Computed values

[r2SCAN+rVV10] tetragonal Ca6F2Tl5 (space group I4/mmm): net transport spin polarization along the majority-spin direction = 0.0 %, RMS Fermi velocity v_F,rms = 7.68 10⁵ m/s, lowest Drude plasma frequency in any crystal direction = 0.30 eV, resistivity scaling figure of merit ρ_0 × λ = 17.2 10⁻¹⁶ Ω m², (ρλ)_min (best transport axis) = 11.5 10⁻¹⁶ Ω m², maximum plasma frequency over all directions = 6.23 eV
[DFT (r2SCAN)] trigonal Ag2P2Th (space group P-3m1): E_form = -0.8 eV/atom